compound & space group & functional & mean hole mass [mₑ] \\
\hline
NaGaO2 & Pna21 & r2SCAN, averaged at 300 K, over all directions & 3.53 \\
Pr3NSe3 & #62 & r2SCAN+rVV10, without spin-orbit coupling, averaged at 300 K, over all directions & 0.95 \\
ilmenite-type MgSnO3 & R-3 & r2SCAN+rVV10, averaged at 300 K & 2.66 \\
BaYCuTe3 & Cmcm & r2SCAN+rVV10, without spin-orbit coupling, averaged at 300 K, over all directions & 0.48 \\